Simulation summary

formula  symmetry  system  method  result
TiRuRhZn  -  (110)-oriented film, thickness ≈ 9 Å, Ag substituted for the outermost Rh  GGA-PBEsol  mean nearest-neighbor separation 2.530 Å; thickness excluding van der Waals radii 6.915 Å; distance from a substituted site to the nearest host atom in the film 2.591 Å
Cs2PdBi2  #63  (010)-oriented surface, film 22.7 angstroms in thickness  HSE06  mean nearest-neighbor separation 3.133 Å; distance between the top and bottom atomic planes of the slab 21.17 Å; shortest interatomic distance 2.752 Å
Nb2WMo3  #65  (010)-oriented surface, film 20.2 angstroms in thickness  r²SCAN  mean nearest-neighbor separation 2.724 Å; distance between the top and bottom atomic planes of the slab 18.11 Å; shortest interatomic distance 2.628 Å
Y3Ag2Al  #123  (110)-oriented surface, film 7.5 angstroms in thickness  r²SCAN  mean nearest-neighbor separation 3.061 Å; distance between the top and bottom atomic planes of the slab 5.138 Å; shortest interatomic distance 2.945 Å
RuCuAl4  #125  (101)-oriented surface, film 11.7 angstroms in thickness  GGA-PBEsol  mean nearest-neighbor separation 2.480 Å; distance between the top and bottom atomic planes of the slab 10.36 Å; shortest interatomic distance 2.441 Å
Zr3VS8  #166  2D form, N = 2 layers  r2SCAN+D3(BJ)  mean nearest-neighbor separation 2.472 Å; thickness excluding van der Waals radii 8.914 Å; average interlayer spacing 5.951 Å
CsRbBr2F2  I4mm  (100) surface, 8.3 Å film  HSE06  mean nearest-neighbor separation 2.502 Å; distance between the top and bottom atomic planes of the slab 6.768 Å; shortest interatomic distance 2.334 Å
MnIr2Al4  #166  (0001)-oriented surface, film 20.1 angstroms in thickness  r²SCAN  mean nearest-neighbor separation 2.510 Å; distance between the top and bottom atomic planes of the slab 18.49 Å; shortest interatomic distance 2.470 Å